Simulation summary

VRu₂Zn (space group Fm-3m, no. 225), 10 GPa | HISS+SOC | average DOS within approximately ±0.2 eV of the Fermi level: 0.581 states/eV per atom | mean Fermi velocity ⟨v_F⟩: 4.564 10⁵ m/s
hexagonal InGaO₃ (space group P6₃/mmc, no. 194), 3 GPa | SevenNet-l3i5 (machine-learned potential) | lowest optical-branch frequency at the BZ center (negative for an imaginary mode): 81.74 1/cm
Al2Y (space group I4/mmm) | revTPSS | average DOS within approximately ±0.2 eV of the Fermi level: 0.691 states/eV per atom | mean Fermi velocity ⟨v_F⟩: 5.274 10⁵ m/s
SrCaNCl (space group P-3m1, no. 164) | hybrid DFT (HSE06) | computed E_g^dir: 3.146 eV
Cd6SeS3Te2 (space group C2) | DFT-PBEsol | lowest optical-branch frequency at the BZ center (negative for an imaginary mode): 35.41 1/cm
AlYZn₄ (space group P6/mmm, no. 191) | DFT-PBEsol | bulk resistivity at room temperature: 15.8 μΩ-cm
SnFe₂I₆ (space group C2/m, no. 12) | BEEF-vdW | maximum atom-resolved spin moment: 3.386 μB
TiV₂MoO₆ (space group R3, no. 146) | DFT-PBEsol | magnetization M: 0.20 Bohr magnetons per atom
HfZrSnS₆ (space group Cm, no. 8), ε_biax = -1% in the (001) plane | PET-MAD-S 1.6+D3(BJ) (machine-learned potential) | average volume per atom: 22.4 A^3/atom
Cd8S6SeTe (space group R3m), +2% uniaxial strain along [0001] | DFT-PBEsol (remark: without LO-TO splitting) | highest Γ-point phonon frequency: 286 1/cm
Ti₃Al₅ (space group Pmmm, no. 47) | DFT-PBEsol | average DOS within approximately ±0.2 eV of the Fermi level: 0.596 states/eV per atom
ordered GaP₀.₆Sb₀.₄ (space group R3m, no. 160), +0.8% [11-20] uniaxial strain | SevenNet-0 (machine-learned potential) (remark: without LO-TO splitting) | highest Γ-point phonon frequency: 339 1/cm
TiNi₆P₄ (space group P-6m2, no. 187) | SevenNet-l3i5 (machine-learned potential) | compression modulus: 205 GPa
Na2Hg2TeSe (space group C2/m) | r2SCAN+rVV10 | formation energy: -0.61 eV atom⁻¹
rock-salt GaN (space group Fm-3m), +2% uniaxial strain along [001], other dimensions held | DFT (r2SCAN) | energy relative to the unstrained structure: 4.059 meV/atom | tension-positive uniaxial stress: 6.711 GPa
MgAl2SeS3 (space group Cm) | DFT (LDA) | formation energy: -1.19 eV atom⁻¹